First-principles data

| Crystal | Symmetry | Functional | Atomic volume [A^3/atom] |
|---|---|---|---|
| La2CTe | R-3m | r2SCAN+rVV10 | 27 |